Simulation summary

TiCu2Al on β-Ga2O3(001)
functional: r²SCAN with HSE06 band edges
remark: this method failed its lab check
electron Schottky barrier: -0.09 eV
hole Schottky barrier: 4.28 eV

nickel replacing titanium at the interface of C54 TiSi2(010) on Si(001), 1.35·10¹⁴ at./cm²
functional: DFT (r2SCAN)
remark: another sort of site lies lower; an idealized interface; this method failed its lab check
electron Schottky barrier height: 0.37 eV
p-type Schottky barrier height: 0.41 eV

Nb/GaN(0001) Schottky junction
functional: r²SCAN with HSE06 band edges
remark: this method failed its lab check
electron Schottky barrier: -0.04 eV
hole Schottky barrier: 3.19 eV
observed: Nb on GaN: Schottky barrier for electrons 0.63 eV (n-type, ideality factor 1.5)

single-layer MoSi2N4 in contact with TaS2
functional: r²SCAN+rVV10 with HSE06 band edges
remark: this method failed a lab check: a barrier's change between two contacts, against spectra
electron Schottky barrier: 1.969 eV
hole Schottky barrier: 0.408 eV

RuZn3/3C-SiC(110) Schottky junction
functional: r²SCAN with HSE06 band edges
remark: this method failed its lab check
electron Schottky barrier: 1.01 eV
hole Schottky barrier: 1.21 eV

Pd2Si/GaN(000-1) Schottky junction
functional: r²SCAN with HSE06 band edges
remark: this method failed its lab check
electron Schottky barrier: 1.99 eV
hole Schottky barrier: 1.17 eV

trigonal ZrTe2(0001) deposited on trigonal CaMg2As2(0001)
functional: r²SCAN+rVV10 with HSE06 band edges
remark: this method failed a lab check: a barrier's change between two metals on one substrate
electron Schottky barrier: 1.84 eV
hole Schottky barrier: 0.01 eV

Fm-3m HoAs(100) on Imma Zn2SnO4(010) [spinel (110)]
functional: r²SCAN+rVV10 with HSE06 band edges
remark: this method failed a lab check: a barrier's change between two metals on one substrate; 4f levels left out
electron Schottky barrier: 0.00 eV
hole Schottky barrier: 2.82 eV

Ti3Pd5/Si(110) Schottky junction
functional: r²SCAN with HSE06 band edges
remark: this method failed its lab check
electron Schottky barrier: 0.51 eV
hole Schottky barrier: 0.61 eV

Re(0001) on a ZnO(11−20) substrate
functional: r²SCAN+rVV10 with HSE06 band edges
remark: the interface didn't stay intact
electron Schottky barrier: -0.27 eV

cubic VIr3(111) deposited on trigonal PtS2(0001)
functional: r²SCAN+rVV10 with HSE06 band edges
remark: this method failed a lab check: a barrier's change between two metals on one substrate
electron Schottky barrier: 0.64 eV
hole Schottky barrier: 0.56 eV

La3Sn7/AlGaAs2(110) Schottky junction
functional: r²SCAN with HSE06 band edges
remark: this method failed its lab check
electron Schottky barrier: 1.08 eV
hole Schottky barrier: 0.66 eV

V3Sb/c-BN(001) Schottky junction
functional: r²SCAN with HSE06 band edges
remark: this method failed its lab check
electron Schottky barrier: 2.92 eV
hole Schottky barrier: 2.86 eV

Re/AlP(110) Schottky junction
functional: r²SCAN with HSE06 band edges
remark: this method failed a lab check: a barrier's change between two contacts on one III–V crystal; this method failed a lab check: a barrier's change between two nitrides or other such compounds on Si or Ge
electron Schottky barrier: 0.52 eV
hole Schottky barrier: 1.73 eV

hexagonal TaSi2(10-10) deposited on triclinic Te3SeO8(001)
functional: r²SCAN+rVV10 with HSE06 band edges
remark: this method failed a lab check: a barrier's change between two metals on one substrate
electron Schottky barrier: 2.06 eV
hole Schottky barrier: 1.85 eV

Ag(001) on a β-gallia-structured Ga2O3(010) substrate
functional: r²SCAN+rVV10 with HSE06 band edges
electron Schottky barrier: 1.41 eV

Fm-3m HoS(100) on I4/mmm Sr2TiO4(001)
functional: r²SCAN+rVV10 with HSE06 band edges
remark: this method failed a lab check: a barrier's change between two metals on one substrate; 4f levels left out
electron Schottky barrier: -0.13 eV
hole Schottky barrier: 3.66 eV

amorphous Er0.6La0.4O1.5 on 4H-SiC
functional: r²SCAN with hybrid band edges
remark: a learned potential made the glass; this method failed a lab check: barrier for electrons; 4f levels left out
electron injection barrier: 0.263 eV

Cu(001) on YAlO3(100) (orthorhombic perovskite structure)
functional: r²SCAN+rVV10 with HSE06 band edges
electron Schottky barrier: 3.20 eV

R-3m PdCoO2(01-12) on P21/c NdPO4(010)
functional: r²SCAN+rVV10 with HSE06 band edges
remark: this method failed a lab check: a barrier's change between two metals on one substrate; 4f levels left out
electron Schottky barrier: 4.20 eV
hole Schottky barrier: 3.31 eV

Pt(111) on a MgAl2O4(001) substrate
functional: r²SCAN+rVV10 with HSE06 band edges
electron Schottky barrier: 4.13 eV

NiSi/GaSb(100) Schottky junction
functional: r²SCAN with HSE06 band edges
remark: this method failed a lab check: a barrier's change between two contacts on one III–V crystal; this method failed a lab check: a barrier's change between two nitrides or other such compounds on Si or Ge
electron Schottky barrier: 0.46 eV
hole Schottky barrier: 0.08 eV

MoSi2 on O-terminated diamond(111)
functional: r²SCAN with HSE06 band edges
remark: this method failed its lab check
electron Schottky barrier: 2.63 eV
hole Schottky barrier: 2.67 eV

Ag(001) on a LiGaO2(010) substrate
functional: r²SCAN+rVV10 with HSE06 band edges
electron Schottky barrier: 1.82 eV